Computed values

[r²SCAN] low-density amorphous structure of InGaZnO4 at 5.53 grams per cubic centimetre, Ga atom (bonded to 4 O; 3.40 Å from the defect) at an O vacancy holding one H (charge -1; as H on metal; the missing O was bonded to 1 In, 1 Ga and 2 Zn; nearest metals Ga at 1.9 Å, Zn at 2.0 Å, In at 2.2 Å, Zn at 2.7 Å and Ga at 3.5 Å) (remark: such values missed their lab check; a learned potential made the glass; it may ionize in a larger cell; metals trap two of the electrons, and in HSE06 such forms are almost never as stable as charge +1): quadrupole coupling C_Q of ⁷¹Ga = 11.6 MHz, field-gradient asymmetry η = 0.61